DFT results

compound  system  functional  remark  reacting Si-N distance at the transition state [Å]  reacting Mo-O distance at the transition state [Å]  reacting Si-O distance at the transition state [Å]  reacting Mo-N distance at the transition state [Å]
OH-terminated amorphous SiO₂ (4.1 OH nm⁻²)  reaction O-[C4H12NSi]* + Mo(NtBu)2(NMe2)2 → O-Mo(NtBu)2(NMe2)* + [C4H12NSi]NMe2 (Mo(NtBu)2(NMe2)2 = bis(tert-butylimido)bis(dimethylamido)molybdenum) at a full inhibitor layer of bis(dimethylamino)dimethylsilane (bound by SiMe2(NMe2)2 + H* → SiC4H12N* + C2H7N; 2.1 per nm²), less one molecule per cell,, slab cell with a surface area of 1.45 nm²  r2SCAN+rVV10  one patch of a glass that a learned potential made; the reference layer relaxed to a lower form; the slab has a lower form  2.34  3.12  1.74  2.14